Computed values

r²SCAN, of the electrons alone, at long wavelengths gives Cu2MgSnS4 [I-42m] a birefringence δ of 0.177 and a n of 2.772. r2SCAN meta-GGA gives the (310) surface of Y3Ni6Al2 [Im-3m] (no spin) a specific surface energy of 1.69 J/m². strained cells' levels (r²SCAN, without spin-orbit coupling) predicts that ordered Mg0.5Cd0.5GeP2 [I-4, no. 82] has a deformation potential Ξ of the conduction band of 2.5 eV. r²SCAN, from the Fermi surface gives TiWNi6 [Pmm2, no. 25] an average plasma frequency of 3.25 eV. r²SCAN+U predicts that NiMn2V3(PO4)6 [R3] has a Λ_50 (r2SCAN+U phonon BTE, 300 K) of 37.6 nm and a four-phonon scattering fraction for heat-carrying modes at room temperature from the Boltzmann transport equation with r2SCAN+U of 11.5 %. r2SCAN meta-GGA gives the (100) surface of PbPd2O4 [I4_1/a, no. 88] a WF of 6.20 eV. an independent-particle absorption spectrum (r²SCAN, shifted to HSE06's gap) predicts that MgMn6O12 [Cc, no. 9] has a photovoltaic efficiency limit for an absorber thickness of 100 nm of 5.9 % and a theoretical blueshift of the optical absorption onset from the electronic band gap of 0.01 eV. r2SCAN meta-GGA predicts that Ba4Ag3Mn2O4Se4 [Ibam] has a volume of 20.6 Å³/atom. Boltzmann equation in r²SCAN, with Te's mass set to 79 predicts that Cu2GeTeS2 [Imm2, no. 44] (temperature: 300, mass of: Te, mass: 79.0) has a wave-like tunneling fraction of the lattice thermal conductivity at room temperature from the Boltzmann transport equation in r2SCAN with the mass of one element altered of 2.02 %, a Γ_4ph/Γ_total of heat-carrying phonons at room temperature (r2SCAN, BTE, mass of one element changed) of 14.1 %, a phonon mean free path at 50% cumulative lattice thermal conductivity at room temperature (BTE, r2SCAN, one element's mass changed) of 126.3 nm, a BTE-calculated LTC along the a axis at room temperature using r2SCAN with one element assigned a different mass of 6.18 W m⁻¹ K⁻¹, a κ_L along b at room temperature (r2SCAN, phonon BTE, modified mass for one element) of 4.55 W m⁻¹ K⁻¹ and a c-axis lattice thermal conductivity at room temperature from the Boltzmann transport equation in r2SCAN with the atomic mass of one element altered of 4.59 W m⁻¹ K⁻¹. r2SCAN meta-GGA gives Ti2VMo2 [R-3m, no. 166] (remark: the magnetic order is undecided) a total magnetic moment per atom of 0.13 Bohr magnetons per atom. GGA-PBEsol gives PrMgGa [P-62m, no. 189] (remark: 4f moments left out) a total magnetic moment per atom of 0.00 Bohr magnetons per atom. r2SCAN meta-GGA gives Ca8Fe3N8 [C2/m] a largest site-resolved magnetic moment of 2.45 Bohr magnetons, a magnetization of 0.08 T, a magnitude of the spin polarisation of the Fermi-level density of states of 100 % and an energetic preference for ferromagnetism over the lowest-lying alternative ordering of -14 meV per magnetic atom. r²SCANh predicts that CaAl2O4 [P2_1/m, no. 11] has a theoretical minimum direct band gap of 6.79 eV, a density ρ of 3.66 g/cm3 and a decomposition energy (negative if stable) of -14 meV atom⁻¹. As measured, CaAl2O4 (orthorhombic) has a density of 2.98 g/cm³ (single crystal). r2SCAN meta-GGA predicts that the (310) surface of Nb3Al2 [P4/mbm, no. 127] has a specific surface energy of 2.37 J/m². r2SCAN meta-GGA gives Nb2CS2 [R-3m] a root mean square Fermi velocity of 5.58 10⁵ m/s, an intraband plasma frequency for a-axis polarisation of 4.62 eV, a plasma frequency ω_p along b of 4.62 eV, a plasma frequency ω_p along c of 1.86 eV and a r2SCAN Drude plasma frequency averaged in the layer plane of 4.62 eV. r2SCAN meta-GGA gives ordered HgSn0.5Ge0.5P2 [I-4, no. 82] a maximum directional lattice thermal conductivity at room temperature from the Boltzmann transport equation with r2SCAN of 2.00 W m⁻¹ K⁻¹. MPB, on r²SCAN+rVV10 with the gap of HSE06 gives LaGaTe2 [P21/m] a minimum center-to-center spacing of two waveguides at a wavelength of 1550 nm of 875 nm. r2SCAN meta-GGA gives the (010) surface of Mg2HgTe3 [Imm2, no. 44] a specific surface energy of 0.26 J/m². G₀W₀@PBEsol predicts that ScNi [Pm-3m] (start: PBEsol) has a PBEsol+G0W0 quasiparticle lifetime of electrons 2 eV above the Fermi level of 6.2 fs, an electron IMFP at 2 eV from PBEsol-based G0W0 of 1.8 nm, a τ_h at 2 eV (G₀W₀, PBEsol starting point) of 4.2 fs, a hole inelastic mean free path at 2 eV (G0W0 on top of PBEsol) of 0.6 nm and an electron IMFP at 5 eV from PBEsol-based G0W0 of 0.4 nm. r2SCAN meta-GGA predicts that La3Ni2Ga3 [C2/m, no. 12] has a mean imaginary relative permittivity ε″ due to interband transitions in the 800–2500 nm range of 41.9, an average C_abs/V of a small sphere in water (λ = 700–1350 nm) of 4.8 μm² per μm³ and an average C_abs/V of a small sphere in water (λ = 400–700 nm) of 16.2 μm² per μm³. GGA-PBEsol predicts that Gd3CuO6 [P-1, no. 2] has a bulk modulus B of 139 GPa. r²SCAN+U predicts that MgFeTi4O10 [Amm2, no. 38] has a total magnetic moment per atom of 0.00 Bohr magnetons per atom. r2SCAN meta-GGA gives NiInCr4Se8 [F-43m, no. 216] (remark: without scattering by spins) an a-axis lattice thermal conductivity at room temperature (r2SCAN, phonon BTE) of 8.36 W m⁻¹ K⁻¹, a phonon thermal conductivity along b at room temperature from r²SCAN Boltzmann transport calculations of 8.36 W m⁻¹ K⁻¹, a r2SCAN BTE lattice thermal conductivity along c at room temperature of 8.36 W m⁻¹ K⁻¹, a direction-averaged phonon thermal conductivity of the isotopically pure crystal at room temperature from the Boltzmann transport equation with r2SCAN of 8.54 W m⁻¹ K⁻¹ and a maximum directional lattice thermal conductivity at room temperature from the Boltzmann transport equation with r2SCAN of 8.36 W m⁻¹ K⁻¹. r2SCAN meta-GGA gives Dy5AuTl4 [P4/mmm, no. 123] (remark: 4f moments left out; the magnetic order is undecided) a largest site-resolved magnetic moment of 0.11 Bohr magnetons, a magnetization of 0.02 T, a magnitude of the spin polarisation of the Fermi-level density of states of 0.00 % and an energetic preference for ferromagnetism over the lowest-lying alternative ordering of 1 meV per magnetic atom.